Calculated properties

Within LAK on r²SCAN geometries, an O atom (neighbours Ga at 1.84 Å (which has 4 O), Zn at 1.88 Å (3 O), In at 2.12 Å (5 O); 2.65 Å from the defect) at interstitial H (charge 0; as H on metal; nearest metals Zn at 1.6 Å, Ga at 3.5 Å, Ga at 4.1 Å, Ga at 4.2 Å and In at 4.4 Å) in underdense amorphous InGaZnO4 of density 4.75 g/cm³ (remark: a learned potential made the glass; this form is never the stable one in HSE06) is found to have a contact hyperfine parameter for O-17 of -49.0 MHz, a ¹⁷O hyperfine tensor eigenvalue closest to zero of -21.0 MHz, a ¹⁷O hyperfine principal value (intermediate in magnitude) of -22.0 MHz and a largest-magnitude principal value of the ¹⁷O hyperfine tensor of -105 MHz.

An O atom (neighbours Ga at 1.86 Å (which has 4 O), Ga at 1.94 Å (5 O), Zn at 1.96 Å (4 O); 3.16 Å from the defect) at an O vacancy (charge +1; the missing O was bonded to 3 Ga; nearest metals Ga at 1.7 Å, Ga at 1.9 Å, Ga at 2.6 Å, Ga at 3.4 Å and Zn at 3.4 Å) in amorphous In-Ga-Zn-O (In:Ga:Zn = 1:2:1) was studied in DFT (r2SCAN) (remark: not checked against measurements; a learned potential made the glass; this form is never the stable one in HSE06), where its contact hyperfine parameter for O-17 equals -35.4 MHz, its ¹⁷O hyperfine tensor eigenvalue closest to zero equals -23.2 MHz, its ¹⁷O hyperfine principal value (intermediate in magnitude) equals -23.3 MHz and its largest-magnitude principal value of the ¹⁷O hyperfine tensor equals -59.7 MHz.

Within HSE06 on r²SCAN geometries, an O atom (neighbours In at 2.16 Å (which has 5 O), In at 2.17 Å (4 O), In at 2.31 Å (6 O), In at 2.48 Å (6 O); 2.54 Å from the defect) at an O vacancy (charge +1; the missing O was bonded to 3 In; nearest metals In at 2.0 Å, In at 2.0 Å, In at 2.4 Å, Ga at 3.2 Å and In at 3.5 Å) in amorphous In-Ga-O with In:Ga = 1:1 (remark: not checked against measurements; a learned potential made the glass; this form is never the stable one in HSE06) is found to have a contact hyperfine parameter for O-17 of -77.3 MHz, a ¹⁷O hyperfine tensor eigenvalue closest to zero of -66.7 MHz, a ¹⁷O hyperfine principal value (intermediate in magnitude) of -67.8 MHz and a largest-magnitude principal value of the ¹⁷O hyperfine tensor of -97.3 MHz.

An O atom (neighbours Zn at 1.98 Å (which has 4 O), Zn at 2.01 Å (4 O), Zn at 2.12 Å (4 O), In at 2.25 Å (5 O); 2.31 Å from the defect) at interstitial H (charge 0; as H on metal; nearest metals Zn at 1.8 Å, Zn at 2.4 Å, Zn at 2.4 Å, Zn at 2.7 Å and Zn at 3.1 Å) in amorphous In-Ga-Zn-O (In:Ga:Zn = 1:1:2) was studied in HSE06 on r²SCAN geometries (remark: a learned potential made the glass; this form is never the stable one in HSE06), where its contact hyperfine parameter for O-17 equals -46.0 MHz, its ¹⁷O hyperfine tensor eigenvalue closest to zero equals -22.0 MHz, its ¹⁷O hyperfine principal value (intermediate in magnitude) equals -22.0 MHz and its largest-magnitude principal value of the ¹⁷O hyperfine tensor equals -93.0 MHz.

An O atom (neighbours Ga at 1.87 Å (which has 3 O), Zn at 1.89 Å (3 O), Zn at 1.91 Å (4 O); 2.96 Å from the defect) at an O vacancy (charge +1; the missing O was bonded to 1 Ga and 3 Zn; nearest metals Zn at 1.8 Å, Ga at 1.8 Å, Zn at 2.4 Å, Zn at 2.7 Å and Zn at 3.3 Å) in amorphous In-Ga-Zn-O (In:Ga:Zn = 1:3:6) was studied in DFT (r2SCAN) (remark: not checked against measurements; a learned potential made the glass; this form is never the stable one in HSE06), where its contact hyperfine parameter for O-17 equals -50.9 MHz, its ¹⁷O hyperfine tensor eigenvalue closest to zero equals -41.8 MHz, its ¹⁷O hyperfine principal value (intermediate in magnitude) equals -42.0 MHz and its largest-magnitude principal value of the ¹⁷O hyperfine tensor equals -68.7 MHz.

Within DFT (r2SCAN), an O atom (neighbours Ga at 1.82 Å (which has 3 O), In at 2.12 Å (5 O), In at 2.21 Å (6 O); 3.5 Å from the defect) at an O vacancy (charge +1; the missing O was bonded to 1 In and 2 Ga; nearest metals Ga at 2.1 Å, Ga at 2.5 Å, In at 2.6 Å, In at 3.3 Å and Ga at 3.3 Å) in amorphous In-Ga-O with In:Ga = 2:1 (remark: not checked against measurements; a learned potential made the glass; it may ionize in a larger cell; this form is never the stable one in HSE06) is found to have a contact hyperfine parameter for O-17 of -29.1 MHz, a ¹⁷O hyperfine tensor eigenvalue closest to zero of -21.3 MHz, a ¹⁷O hyperfine principal value (intermediate in magnitude) of -21.8 MHz and a largest-magnitude principal value of the ¹⁷O hyperfine tensor of -44.3 MHz.

An O atom (neighbours Zn at 1.97 Å (which has 4 O), In at 2.05 Å (4 O), In at 2.06 Å (5 O); 2.92 Å from the defect) at an O vacancy holding one H (charge 0; as H on metal; the missing O was bonded to 2 In and 1 Zn; nearest metals Zn at 1.8 Å, In at 2.1 Å, In at 2.3 Å, In at 3.4 Å and Zn at 3.4 Å) in amorphous In-Ga-Zn-O (In:Ga:Zn = 2:1:3) was studied in LAK on r²SCAN geometries (remark: not checked against measurements; a learned potential made the glass; it may ionize in a larger cell; this form is never the stable one in HSE06), where its contact hyperfine parameter for O-17 equals -39.2 MHz, its ¹⁷O hyperfine tensor eigenvalue closest to zero equals -27.1 MHz, its ¹⁷O hyperfine principal value (intermediate in magnitude) equals -27.4 MHz and its largest-magnitude principal value of the ¹⁷O hyperfine tensor equals -63.1 MHz.

Within DFT (r2SCAN), an O atom (neighbours Ga at 1.84 Å (which has 5 O), Ga at 1.87 Å (5 O), In at 2.19 Å (6 O); H at 2.29 Å; 2.29 Å from the defect) at interstitial H (charge 0; as H on metal; nearest metals Ga at 2.0 Å, Ga at 2.7 Å, Ga at 2.8 Å, Ga at 3.0 Å and Ga at 3.1 Å) in amorphous In-Ga-O with In:Ga = 1:2 (remark: a learned potential made the glass; this form is never the stable one in HSE06) is found to have a contact hyperfine parameter for O-17 of -19.7 MHz, a ¹⁷O hyperfine tensor eigenvalue closest to zero of -10.9 MHz, a ¹⁷O hyperfine principal value (intermediate in magnitude) of -11.0 MHz and a largest-magnitude principal value of the ¹⁷O hyperfine tensor of -37.2 MHz.

An O atom (neighbours Zn at 1.85 Å (which has 3 O), In at 2.07 Å (4 O), In at 2.17 Å (6 O); 3.17 Å from the defect) at an O vacancy (charge +1; the missing O was bonded to 1 In, 1 Ga and 1 Zn; nearest metals Ga at 1.6 Å, In at 2.3 Å, Zn at 2.6 Å, Ga at 3.4 Å and Zn at 3.5 Å) in amorphous In-Ga-Zn oxide (In:Ga:Zn = 2:1:1) was studied in DFT (r2SCAN) (remark: not checked against measurements; a learned potential made the glass; this form is never the stable one in HSE06), where its contact hyperfine parameter for O-17 equals -36.2 MHz, its ¹⁷O hyperfine tensor eigenvalue closest to zero equals -22.4 MHz, its ¹⁷O hyperfine principal value (intermediate in magnitude) equals -23.1 MHz and its largest-magnitude principal value of the ¹⁷O hyperfine tensor equals -63.0 MHz.

Within LAK on r²SCAN geometries, an O atom (neighbours In at 2.17 Å (which has 4 O), In at 2.18 Å (6 O), In at 2.21 Å (6 O), In at 2.39 Å (6 O); 3.0 Å from the defect) at an O vacancy (charge +1; the missing O was bonded to 3 In; nearest metals In at 2.0 Å, In at 2.2 Å, In at 2.3 Å, In at 3.1 Å and In at 3.6 Å) in amorphous In-Ga-Zn-O (In:Ga:Zn = 10:1:1) (remark: not checked against measurements; a learned potential made the glass; it may ionize in a larger cell; this form is never the stable one in HSE06) is found to have a contact hyperfine parameter for O-17 of -49.1 MHz, a ¹⁷O hyperfine tensor eigenvalue closest to zero of -41.4 MHz, a ¹⁷O hyperfine principal value (intermediate in magnitude) of -41.8 MHz and a largest-magnitude principal value of the ¹⁷O hyperfine tensor of -64.0 MHz.

Within LAK on r²SCAN geometries, an O atom (neighbours Ga at 1.81 Å (which has 3 O), In at 2.05 Å (6 O), In at 2.11 Å (5 O); 2.64 Å from the defect) at an O vacancy (charge +1; the missing O was bonded to 1 In, 1 Ga and 1 Zn; nearest metals Ga at 1.7 Å, Zn at 1.9 Å, In at 2.1 Å, In at 3.2 Å and Ga at 3.3 Å) in amorphous In-Ga-Zn-O (In:Ga:Zn = 4:2:3) (remark: not checked against measurements; a learned potential made the glass; this form is never the stable one in HSE06) is found to have a contact hyperfine parameter for O-17 of -43.2 MHz, a ¹⁷O hyperfine tensor eigenvalue closest to zero of -29.0 MHz, a ¹⁷O hyperfine principal value (intermediate in magnitude) of -29.7 MHz and a largest-magnitude principal value of the ¹⁷O hyperfine tensor of -71.0 MHz.

Within DFT (r2SCAN), an O atom (neighbours Ga at 1.91 Å (which has 4 O), Zn at 2.02 Å (3 O), Zn at 2.04 Å (4 O), Zn at 2.10 Å (4 O); 3.43 Å from the defect) at an O vacancy (charge +1; the missing O was bonded to 1 Ga and 2 Zn; nearest metals Zn at 1.7 Å, Zn at 1.8 Å, Ga at 2.5 Å, Zn at 2.7 Å and Zn at 2.8 Å) in amorphous Ga-Zn-O with Ga:Zn = 1:5 (remark: not checked against measurements; a learned potential made the glass; this form is never the stable one in HSE06) is found to have a contact hyperfine parameter for O-17 of -45.1 MHz, a ¹⁷O hyperfine tensor eigenvalue closest to zero of -36.8 MHz, a ¹⁷O hyperfine principal value (intermediate in magnitude) of -36.8 MHz and a largest-magnitude principal value of the ¹⁷O hyperfine tensor of -61.7 MHz.